According to r2SCAN+rVV10, tetragonal V₂Te (space group P4/nmm) has a d_NN(V–V) of 2.64 Å and a minimum vanadium–tellurium bond distance d_min of 2.75 Å.

At the r2SCAN+rVV10 level, BiAsS3 (space group Pnma) shows a minimum arsenic–sulfur bond distance d_min of 2.32 Å and a minimum bismuth–sulfur bond distance d_min of 2.64 Å.

According to r2SCAN+rVV10, orthorhombic Ba₂NiP (space group Imm2) has a minimum nickel–phosphorus bond distance d_min of 2.16 Å, a minimum barium–nickel bond distance d_min of 3.07 Å and a minimum barium–phosphorus bond distance d_min of 3.13 Å.

According to r2SCAN+rVV10, monoclinic HgSn₃SbP (space group P2₁/m) has a minimum tin–phosphorus bond distance d_min of 2.63 Å, a minimum tin–antimony bond distance d_min of 3.00 Å and a minimum mercury–tin bond distance d_min of 3.13 Å.

According to r2SCAN, orthorhombic TiNiGe (space group Pnma) has a minimum nickel–germanium bond distance d_min of 2.35 Å and a minimum titanium–germanium bond distance d_min of 2.60 Å.

At the r2SCAN+rVV10 level, orthorhombic GaSnSe₃ (space group Cmc2₁) shows a minimum gallium–selenium bond distance d_min of 2.38 Å and a minimum tin–selenium bond distance d_min of 2.76 Å.

At the r2SCAN level, W4O10(PO4) (space group P212121) shows a minimum phosphorus–oxygen bond distance d_min of 1.52 Å and a minimum tungsten–oxygen bond distance d_min of 1.81 Å.

According to r2SCAN, Y4Al4O11 (space group P1) has a minimum aluminum–oxygen bond distance d_min of 1.88 Å and a minimum yttrium–oxygen bond distance d_min of 2.25 Å.

According to r2SCAN, Zr8CN2 (space group C2/m) has a minimum zirconium–nitrogen bond distance d_min of 2.20 Å and a minimum zirconium–carbon bond distance d_min of 2.26 Å.

At the r2SCAN+rVV10 level, orthorhombic Lu(SH)S (space group Cmc2₁) shows a minimum hydrogen–sulfur bond distance d_min of 1.35 Å and a minimum lutetium–sulfur bond distance d_min of 2.64 Å.

At the r2SCAN level, AgBiFe2O6(O2) (space group P1) shows a d_NN(O–O) of 1.30 Å, a minimum iron–oxygen bond distance d_min of 1.74 Å, a minimum bismuth–oxygen bond distance d_min of 2.14 Å and a minimum silver–oxygen bond distance d_min of 2.27 Å.

According to r2SCAN, pyrochlore lutetium stannate has a minimum tin–oxygen bond distance d_min of 2.04 Å and a minimum lutetium–oxygen bond distance d_min of 2.23 Å.

At the r2SCAN level, tetragonal titanium trialuminide (space group I4/mmm) shows a d_NN(Al–Al) of 2.72 Å and a minimum titanium–aluminum bond distance d_min of 2.72 Å.

According to r2SCAN, orthorhombic CuMnCrO₄ (space group Imma) has a minimum manganese–oxygen bond distance d_min of 1.92 Å, a minimum chromium–oxygen bond distance d_min of 1.98 Å and a minimum copper–oxygen bond distance d_min of 1.98 Å.

At the r2SCAN+rVV10 level, cubic In₇AlAs₈ (space group F4̄3m) shows a minimum aluminum–arsenic bond distance d_min of 2.50 Å and a minimum indium–arsenic bond distance d_min of 2.61 Å.

At the r2SCAN+rVV10 level, monoclinic SbP₂ (space group C2/m) shows a d_NN(P–P) of 2.20 Å and a minimum antimony–phosphorus bond distance d_min of 2.59 Å.

According to r2SCAN, orthorhombic NbFeP (space group Pnma) has a minimum iron–phosphorus bond distance d_min of 2.23 Å and a minimum niobium–phosphorus bond distance d_min of 2.58 Å.

At the r2SCAN level, trigonal copper(I) phosphate (space group P3̄m1) shows a minimum phosphorus–oxygen bond distance d_min of 1.54 Å and a minimum copper–oxygen bond distance d_min of 1.97 Å.

According to r2SCAN+rVV10, orthorhombic PaS₂I (space group Pmmn) has a minimum protactinium–sulfur bond distance d_min of 2.71 Å and a minimum protactinium–iodine bond distance d_min of 2.91 Å.

According to r2SCAN+rVV10, Cs2PuAs2O6 (space group C2/m) has a minimum arsenic–oxygen bond distance d_min of 1.77 Å, a minimum plutonium–oxygen bond distance d_min of 2.24 Å and a minimum cesium–oxygen bond distance d_min of 3.05 Å.

At the r2SCAN+rVV10 level, orthorhombic BaS₆ (space group Pbca) shows a d_NN(S–S) of 2.04 Å and a minimum barium–sulfur bond distance d_min of 3.18 Å.

At the r2SCAN+rVV10 level, trigonal GaAlTeS (space group P3m1) shows a minimum aluminum–sulfur bond distance d_min of 2.39 Å, a minimum gallium–aluminum bond distance d_min of 2.46 Å and a minimum gallium–tellurium bond distance d_min of 2.61 Å.

According to r2SCAN, Co3N (space group P6322) has a minimum cobalt–nitrogen bond distance d_min of 1.87 Å.

At the r2SCAN level, monoclinic Mg₇Al₂₂O₄₀ (space group Cm) shows a minimum aluminum–oxygen bond distance d_min of 1.71 Å and a minimum magnesium–oxygen bond distance d_min of 1.90 Å.